DFT results

Calculations on Zn2Ge2P3As in C2 with PBEsol yield a calculated band gap of 0.96 eV. With PBEsol+SOC, we obtain for TaTiNi2Ge4 in P4mm (at 10 GPa) a magnetic moment of 0.06 μB per atom. With LAK, we obtain for HfPd2Si in P63/mmc (on the lattice of HfPd2Al) a density of states within about 0.2 eV of the Fermi level of 0.624 states/eV per atom. Calculations on YZrIr2Al in I-4m2 (-2.4% uniaxial strain along [001]) with HSEsol+SOC (remark: doubtful) yield an energy relative to the unstrained cell of 5.189 meV/atom. Calculations on Sc2SbTe in R3m with mBEEF yield a volume of 25.7 Å³ per atom. Calculations on Cd2B in P-3m1 with r²SCAN+SOC yield a formation energy of 0.26 eV per atom. Calculations on Fe3Al2Ge in P-3m1 (on the lattice of Fe3Al2Si) with r²SCAN+SOC yield a density of states within about 0.2 eV of the Fermi level of 0.760 states/eV per atom, a largest spin moment on one atom of 0.579 μB and a largest orbital moment on one atom, in size of 0.026 μB. Calculations on HfTaPt10 in C2/m with vdW-DF yield a calculated band gap of 0.00 eV. With LDA, we obtain for AlNb2B6 in P6/mmm (on the lattice of MgNb2B6) a calculated band gap of 0.00 eV. Calculations on YHgO6I in P312 with r²SCAN yield a density of 6.891 g/cm³, a mean distance to the nearest neighbour of 1.984 Å, a lattice constant a of 5.488 Å, a lattice constant c of 4.733 Å and a mean distance from the Y site to its 6 nearest neighbours of 2.309 Å. Calculations on Ga3Al2Bi3Sb2 in C2 with BEEF-vdW yield a lowest optical phonon at the zone centre (negative if imaginary) of 48.41 cm⁻¹. With PBEsol, we obtain for Ca2PtGaN in P4/mmm a formation energy of -0.58 eV per atom. With PBEsol, we obtain for Li2PbGeSe2S2 in Fmm2 (remark: without LO-TO splitting) a highest zone-center phonon of 378 cm⁻¹. Calculations on CsBaBr3 in R-3c with PBEsol yield an electron effective mass of 0.40 electron masses. With HISS, we obtain for Ra2ZnSO6 in Fm-3m a lowest optical phonon at the zone centre (negative if imaginary) of -101.6 cm⁻¹. Calculations on OsSi4P4 in P1 (+1.5% uniaxial strain along [010]) with HSE06 yield a calculated band gap of 2.18 eV. Calculations on Ti4Co3Cu in Pmmm with TPSS yield a magnetic moment of 0.24 μB per atom. With vdW-DF2, we obtain for Ru2AlP in P4/mmm a bulk modulus of 178 GPa. With PBEsol, we obtain for Zn2OS in I-42d (remark: doubtful) a static dielectric constant of 10.5. Calculations on Pd6In3Hf2Ga in Cmmm with r²SCAN yield a volume of 17.3 Å³ per atom. Calculations on hexagonal gallium phosphide (+3% biaxial strain in the (11-20) plane, other dimensions held) with r²SCAN yield a mean distance to the nearest neighbour of 2.392 Å, a shortest distance from P to its first shell of neighbours of 2.392 Å and a longest distance from P to its first shell of neighbours of 2.431 Å. Calculations on Ba2BeAs2 in Cmc21 with vdW-DF3-opt1 yield a density of states within about 0.4 eV of the Fermi level of 0.163 states/eV per atom. With EAM (force field), we obtain for NiAl2 in Fm-3m a volume of 17.0 Å³ per atom. Calculations on Ca4SbAs in P4/mmm with PBEsol yield a resistivity times mean free path, ρλ (in the basal plane) of 26.19 10⁻¹⁶ Ω m², a resistivity times mean free path, ρλ (along c) of 25.73 10⁻¹⁶ Ω m², a Poisson's ratio (Hill average) of 0.262, a longitudinal speed of sound in a polycrystal of 4.568 km/s, a transverse speed of sound in a polycrystal of 2.595 km/s and an elastic Debye temperature of 276.4 K. Calculations on HfSn2GeO8 in Cmm2 with PBEsol yield a lowest optical phonon at the zone centre (negative if imaginary) of 90.98 cm⁻¹, a mean electronic relative permittivity of 4.672 and a long-wavelength refractive index (mean over directions) of 2.162. With LDA, we obtain for RuPdAl2 in P4/mmm a density of states within about 0.4 eV of the Fermi level of 0.255 states/eV per atom. Calculations on PtCu3Al4 in P4/mmm with optB86b-vdW yield a formation energy of -0.37 eV per atom. With sX-LDA, we obtain for PbSb2Te4 in R-3m a calculated band gap of 0.47 eV. Calculations on WIrRh2 in Cmcm with LAK (remark: doubtful: it includes the strain energy of another functional's geometry) yield an energy of mixing from WIr3 and WRh3 in the P63/mmc structure of -14.68 meV/atom. With LAK, we obtain for Mg3ZnCd in Imm2 (at 1.5 GPa) a density of states within about 0.2 eV of the Fermi level of 0.264 states/eV per atom. With SevenNet-l3i5 (machine-learned potential), we obtain for RbK2TlCl4 in P2/m (remark: without LO-TO splitting) a highest zone-center phonon of 143 cm⁻¹. With r²SCAN, we obtain for TiTaGe in I4/mmm a density of 9.803 g/cm³, a mean distance to the nearest neighbour of 2.635 Å, a lattice constant a of 3.794 Å, a lattice constant c of 14.19 Å and a mean distance from the Ta site to its 8 nearest neighbours of 2.729 Å.